Calculated properties

| Formula | Space group | Case | Method | Remark | Result |
|---|---|---|---|---|---|
| monoclinic CdZnS₂(010) slab | Cm | film 5.9 angstroms in thickness | PBEsol+D3 | - | electron affinity 3.73 eV |
| orthorhombic La₂PtPd₂ | Immm | - | r²SCAN+SOC | doubtful: it includes the strain energy of another functional's geometry | energy of formation -0.94 eV per atom |
| hexagonal Pt₂B | P6₃/mmc | point defect Ru_Pt, site fraction 1/16 | HSEsol | - | density of states within about 0.4 eV of the Fermi level 0.367 states/eV per atom |
| tetragonal Ir₄Rh₄Ni(110) slab | I4/mmm | film 11.3 angstroms in thickness | HSE12s | - | density of states within about 0.2 eV of the Fermi level 0.786 states/eV per atom |
| hexagonal TiNbGaC | P6₃mc | - | hybrid DFT (HSE06) | - | bulk modulus 180 GPa |
| Rb2MgCl2I2 | I4/mmm | (100) surface, 7.6 Å film | DFT (PBEsol) | - | theoretical band gap 3.11 eV |
| monoclinic LaCu₂F₆ | C2/m | - | SevenNet-l3i5 (machine-learned potential) | - | shear modulus (Hill average) 13.56 GPa; Young's modulus (Hill average) 37.12 GPa; Poisson's ratio (Hill average) 0.368; longitudinal speed of sound in a polycrystal 3.762 km/s; transverse speed of sound in a polycrystal 1.716 km/s; elastic Debye temperature 232.4 K |
| tetragonal VNi₂Zn₃ | P4/mmm | - | HISS | - | volume 12.2 Å³ per atom |
| trigonal TiPtS₄ | P3̄m1 | point defect Ptᵢ (q = 0), 24-atom host supercell, chemical potentials taken from the elemental phases | rev-vdW-DF2 | - | defect formation energy 0.83 eV |
| orthorhombic Hf₂Zn₃ | Cmcm | - | HISS | - | theoretical band gap 0.00 eV |
| W2Pt3Pd | Pmm2 | (110) surface, 9.0 Å film | DFT (PBEsol) | - | work function 5.33 eV |
| hexagonal pentatitanium trisilicide (Ti₅Si₃) | P6₃/mcm | point defect Pt_Si, site fraction 1/12 | rev-vdW-DF2 | - | density of states within about 0.4 eV of the Fermi level 0.797 states/eV per atom |
| BaMnRhP2 | I-4m2 | (100) surface, 7.8 Å film | MACE-MPA-0 (machine-learned potential) | - | surface energy 1.05 J/m² |
| orthorhombic Pt₁₀LiPdAg₄ | Cmmm | - | DFT (r2SCAN) | - | density 16.71 g/cm³; mean distance to the nearest neighbour 2.739 Å; lattice constant a 5.522 Å; lattice constant b 16.26 Å; lattice constant c 5.523 Å; mean distance from Pd to its 12 nearest neighbours 2.757 Å |
| orthorhombic TaTiNb₅Pd | Immm | - | DFT (r2SCAN) | - | volume 17.3 Å³ per atom |
| tetragonal La₂Ni₂O₅(101) slab | P4₂/m | film 8.3 angstroms in thickness | hybrid DFT (HSE06) | - | mean distance to the nearest neighbour 1.980 Å; distance between the film's outermost nuclei 7.558 Å; shortest distance between two atoms 1.777 Å |
| CaNbSn | I4/mmm | - | DFT (r2SCAN) | - | density of states within about 0.4 eV of the Fermi level 0.602 states/eV per atom |
| tetragonal Mn₃Fe₃Pt₂Ni₂ | P4mm | - | DFT (r2SCAN) | - | density of states within about 0.4 eV of the Fermi level 0.607 states/eV per atom; spin polarisation near the Fermi level -22.15 %; largest spin moment on one atom 3.827 μB |
| K2Li2HfSe4 | C2/m | - | DFT (PBEsol) | without LO-TO splitting | top optical phonon 427 cm⁻¹ |
| rock-salt ScN | Fm-3m | V substituting for Sc, 1 in 16 | DFT (r2SCAN) | - | density of states within about 0.4 eV of the Fermi level 0.135 states/eV per atom; spin polarisation near the Fermi level 73.12 %; net spin moment of the cell 1.841 μB; largest spin moment on one atom 1.460 μB |
| monoclinic MgCo₂V₂O₈ | C2/m | point defect Sn_V, site fraction 1/4 | HLE16 | - | net spin moment of the cell 13 μB; largest spin moment on one atom 2.690 μB |
| cubic MnAl₁₂ | Im3̄ | point defect Ta_Mn, site fraction 1/4 | r²SCAN-L | - | density of states within about 0.4 eV of the Fermi level 0.338 states/eV per atom |
| ZrTiSi2O8 | I-4m2 | - | hybrid DFT (HSE06) | - | lattice constant a 6.461 Å; lattice constant c 5.906 Å; density 4.354 g/cm³; mean distance to the nearest neighbour 1.694 Å; mean distance from Ti to its 8 nearest neighbours 2.114 Å |
| monoclinic Sc₆Se₂S₃(010) slab | C2/m | film 16.4 angstroms in thickness | r²SCAN+D3(BJ) | - | work function 3.29 eV |
| trigonal Ag₂Cu | P3m1 | point defect In_Ag (site 6 of 6), site fraction 1/24 | DFT (r2SCAN) | - | density of states within about 0.4 eV of the Fermi level 0.284 states/eV per atom |
| La2YSb2 | P4/mbm | neutral La vacancy, 30-atom cell, from the pure elements | hybrid DFT (HSE06) | doubtful: it includes the strain energy of another functional's geometry | defect formation energy 2.28 eV |
| tetragonal CuTiGe(001) slab | I4/mmm | film 13.0 angstroms in thickness | HSE12 | - | theoretical band gap 0.00 eV |
| monoclinic Ba₃Sc₂Sb₄ | C2/m | point defect Vac_Sb (q = 0) (3-fold site), 36-atom host supercell, chemical potentials taken from the elemental phases | DFT (PBEsol) | - | defect formation energy 3.38 eV |
| monoclinic UOs₂Si₂ | C2/m | - | DFT (r2SCAN) | - | density of states within about 0.4 eV of the Fermi level 0.592 states/eV per atom; largest spin moment on one atom 2.111 μB |
| tetragonal Rh₂PtIn(100) slab | I4/mmm | film 6.0 angstroms in thickness | r²SCAN+SOC | - | density of states within about 0.2 eV of the Fermi level 1.192 states/eV per atom |
| tetragonal La₅AgSn₂ | I4/mmm | point defect Li_Ag, site fraction 1/4 | r²SCAN+rVV10+SOC | - | density of states within about 0.4 eV of the Fermi level 0.996 states/eV per atom |
| Zr2AgZn6 | P6/mmm | - | vdW-DF3-opt2 | - | theoretical band gap 0.00 eV |